Simulation summary

(2,4-dimethylpentadienyl)(ethylcyclopentadienyl)ruthenium adsorbed on a full inhibitor layer of acetic acid (bound by AcOH → C2H3O2* + ½ H2; 6.7 per nm²), less one molecule per cell, on bare copper(111) (1.48 nm² periodic slab, gas held at 10 Pa) was studied in transition-state theory on optB88-vdW//r²SCAN+rVV10 (remark: not checked against measurements; with estimated vibrations), where its log10 of the equilibrium fractional coverage by the intact molecule at 250 °C, ignoring reactions equals -7.2.

Bis(ethylbenzene)molybdenum adsorbed on α-cristobalite SiO2(101) surface with 4.9 Cl atoms per nm² (1.63 nm² periodic slab, gas held at 10 Pa) was studied in transition-state theory on ωB97M-V//r²SCAN+rVV10 (remark: not checked against measurements), where its log10 of the equilibrium fractional coverage by the intact molecule at 250 °C, ignoring reactions equals -7.7.